Simulation summary

Within r2SCAN meta-GGA, MgAlGe (Pnma, orthorhombic) is found to have a shortest Al–Ge bond length of 2.59 Å and a shortest Mg–Ge bond length of 2.81 Å.

Within r2SCAN meta-GGA, SrPtCd (Pnma, orthorhombic) is found to have a DOS(E_F) (with SOC) of 0.35 per eV per atom.